cyclo[CH2CHCHCHCHCH](ad) → C6H6(ad) + H(ad) on molybdenum (110) / optB88-vdW//rev-vdW-DF2 (remark: the same calculation in rev-vdW-DF2 missed its lab check) / barrier height from the adsorbed reactant to the transition state 0.12 eV
reaction RuF* → Ru* + F* on Ru(0001) precovered with 7.9 SiF per nm², slab cell with a surface area of 1.02 nm² / RPBE//rev-vdW-DF2 (remark: the layer rearranges into a lower form than its reference; the layer has a lower arrangement that the search missed; the barrier may be too high, as the path starts above the reactants' lowest state; counts from the reactant's rearranged layer; the top may be too high, as its layer is in a higher form than the reactant's; the search may have missed a lower arrangement of the layer; a lower path, on which other bonds change too, may exist) / barrier height from the adsorbed reactant to the transition state 1.92 eV